Simulation summary

Be₃CrN₄ [No. 31] / DFT-r2SCAN / density 3.42 g/cm³ / energy above competing phases 133 meV/atom / cohesive energy 5.10 eV/atom
Lu2ZrO3F4 [C2], gap: HSE06, wavelength: 589, thickness: 500 / an independent-particle absorption spectrum (r2SCAN, shifted to HSE06's gap) / calculated height of the onset of absorption above the band gap 0.14 eV / spread of the onset of absorption between polarisations 0.30 eV / absorption coefficient at 589 nm 0.00 per μm / limiting solar efficiency of a film 500 nm thick 0.0 % / refractive index at 589 nm 1.85 / birefringence at 589 nm 0.062